DFT results

hexagonal BaSr5O6 (space group P-62m, No. 189) was studied in MACE-MPA-0 (machine-learned potential), where its bulk elastic modulus equals 73 GPa.
tetragonal ZrLiAg (space group P4/nmm, No. 129) was studied in HSE06, where its bulk elastic modulus equals 52 GPa.
Within Stillinger-Weber (force field), Zn3Se2Te (space group Imm2) is found to have a bulk elastic modulus of 75 GPa.
Within HSE06, hexagonal MoNi5 (space group P-62m, No. 189) is found to have a bulk elastic modulus of 241 GPa.
MgCd3Te2SSe (space group Pm) was studied in PBEsol, where its bulk elastic modulus equals 46 GPa.
Within PBEsol, tetragonal AgMg2InO4 (space group I-42m, No. 121) is found to have a bulk elastic modulus of 110 GPa.
trigonal Fe3MoAl2 (space group P3m1, No. 156) was studied in HSE06, where its bulk elastic modulus equals 141 GPa.
monoclinic Ca2SiSe5 (space group Cm, No. 8) was studied in PBEsol, where its bulk elastic modulus equals 36 GPa.
Within PBEsol, monoclinic YScGe2O7 (space group C2, No. 5) is found to have a bulk elastic modulus of 131 GPa.
cubic LiZrPdAl (space group F-43m, No. 216) was studied in PET-MAD-S 1.6+D3(BJ) (machine-learned potential), where its bulk elastic modulus equals 117 GPa.
Within EAM (force field), orthorhombic Ta2W3Mo (space group Amm2, No. 38) is found to have a bulk elastic modulus of 254 GPa.
Within HSEsol, cubic TiOs2Sn (space group Fm-3m, No. 225) is found to have a bulk elastic modulus of 281 GPa.